With DFT-HSE06, we obtain for Mg on Hf's site in a stack of monoclinic HfO2(010) between TiN(001) electrodes (3.2 Å from the electrode's outer plane at interface 1, in the monoclinic HfO2, at a site bonded to 7 O, 9.4×10¹³ per cm²) (remark: one site in one model; only its sign was checked against measurements) an electron barrier shift (positive for an increase in effective work function) of 0.44 eV.